| crystal | case | method | remark | energy (enthalpy) relative to AbBcBbA BcCaCcB stacking [meV per unit cell] | interlayer separation measured between the facing planes of atoms [Å] | out-of-plane potential difference (top minus bottom, in vacuum) [mV] |
|---|---|---|---|---|---|---|
| parallel bilayer of MoSi2N4 with its upper layer shifted 5/12 of the cell's long diagonal from AbBcBbA AbBcBbA stacking | under a vertical pressure of 8 GPa, sites lettered from the bottom, anions in capitals, AbBcBbA BcCaCcB is at 1/3 | r2SCAN+rVV10 | not checked against measurements | 20.28 | 2.633 | 235.2 |